{"compound": "MnCo5Ga6", "space_group": "Immm, #71", "method": "r²SCAN", "product of resistivity and electron mean free path along the least favourable axis [×10⁻¹⁶ Ω m²]": 60.3}
{"compound": "Mg2Pd6Ag", "space_group": "P4_2/mnm, #136", "method": "r²SCAN", "product of resistivity and electron mean free path along the least favourable axis [×10⁻¹⁶ Ω m²]": 32.6}
{"compound": "ScMg2Pd2Zn2", "space_group": "C2/m, #12", "method": "r²SCAN", "product of resistivity and electron mean free path along the least favourable axis [×10⁻¹⁶ Ω m²]": 12.2}
{"compound": "W5NiIr4", "space_group": "P4/mmm, #123", "method": "r²SCAN", "product of resistivity and electron mean free path along the least favourable axis [×10⁻¹⁶ Ω m²]": 19.1}
{"compound": "Y3Mg3Ir2Pt", "space_group": "P-62m, #189", "method": "r²SCAN", "product of resistivity and electron mean free path along the least favourable axis [×10⁻¹⁶ Ω m²]": 29.8}
{"compound": "Sr2Ni2Zn", "space_group": "C2/c", "method": "r²SCAN", "product of resistivity and electron mean free path along the least favourable axis [×10⁻¹⁶ Ω m²]": 27.1}
{"compound": "Pt4GaSb", "space_group": "P4/mmm, #123", "method": "r²SCAN", "product of resistivity and electron mean free path along the least favourable axis [×10⁻¹⁶ Ω m²]": 14.2}
{"compound": "Zr2RhZn", "space_group": "Amm2, #38", "method": "r²SCAN", "product of resistivity and electron mean free path along the least favourable axis [×10⁻¹⁶ Ω m²]": 48.2}
{"compound": "BaAuIn", "space_group": "P-62m, #189", "method": "r²SCAN", "product of resistivity and electron mean free path along the least favourable axis [×10⁻¹⁶ Ω m²]": 25.4}
{"compound": "LaRu2As2", "space_group": "I4/mmm, #139", "method": "r²SCAN", "product of resistivity and electron mean free path along the least favourable axis [×10⁻¹⁶ Ω m²]": 21.9}
{"compound": "Ca2PtGa3", "space_group": "P6_3/mmc, #194", "method": "r²SCAN", "product of resistivity and electron mean free path along the least favourable axis [×10⁻¹⁶ Ω m²]": 29.6}
{"compound": "Y6PtCu5", "space_group": "Cmmm, #65", "method": "r²SCAN", "product of resistivity and electron mean free path along the least favourable axis [×10⁻¹⁶ Ω m²]": 14.9}
{"compound": "Y2Ir4GaSn3", "space_group": "P-4m2, #115", "method": "r²SCAN", "product of resistivity and electron mean free path along the least favourable axis [×10⁻¹⁶ Ω m²]": 22.7}
{"compound": "GeNbS3", "space_group": "Pnma, #62", "method": "r2SCAN+rVV10", "product of resistivity and electron mean free path along the least favourable axis [×10⁻¹⁶ Ω m²]": 278}
{"compound": "NiGa5", "space_group": "I4/mcm", "method": "r²SCAN", "product of resistivity and electron mean free path along the least favourable axis [×10⁻¹⁶ Ω m²]": 28.1}
{"compound": "Sc6CuSn2", "space_group": "P-62m, #189", "method": "r²SCAN", "product of resistivity and electron mean free path along the least favourable axis [×10⁻¹⁶ Ω m²]": 70.4, "degree of spin polarization of the current [%]": 21}